Calculations on monoclinic BaHI3O9 [P21/c] with DFT-r2SCAN yield a mean Bader charge (Ba) of 1.71 e, a mean Bader charge (H) of 0.63 e, a mean Bader charge (I) of 2.69 e and a mean Bader charge (O) of -1.16 e.